Calculated properties

Compound, Space group, Theory, Energy spacing of the two uppermost valence bands [eV]
As₃CsO₈, C2/c, DFT-r2SCAN, 0.23
RbLiDy2O4, Cmcm, DFT-r2SCAN, 0.00
Ba6Sb2PN, P21/c, r2SCAN+rVV10, 0.00
RbSiSe3, P-1, r2SCAN+rVV10, 0.11
CdFrLiTe₂, I4̄m2, r2SCAN+rVV10, 0.00
RbSc₅Se₈, C2/m, r2SCAN+rVV10, 0.00
Ni₃S₈V₂, Pbam, DFT-r2SCAN, 0.00
At₄Au₂Cd, I4̄2m, r2SCAN+rVV10, 0.00